DFT results

decomposition of surface-bound HCOOH to surface-bound COOH and H on Ir(211) with 12.8 coadsorbed F atoms per nm², in-plane cell area 1.09 nm² by RPBE//rev-vdW-DF2 (remark: the layer rearranges into a higher form than its reference, and a lower one may exist; any barrier to entering the layer is left out) → saddle-point energy with respect to the gaseous reactant 1.63 eV